Ba4Pd3Ge [Pmm2] by r²SCAN => plasma frequency 2.06 eV, rms Fermi velocity ⟨v_F²⟩^(1/2) 3.17 ×10⁵ m/s, ρλ 43.8 ×10⁻¹⁶ Ω m², smallest intraband plasma frequency 1.11 eV, Drude plasma energy (maximum over directions) 2.84 eV, ρλ along the most favorable axis 24.7 ×10⁻¹⁶ Ω m²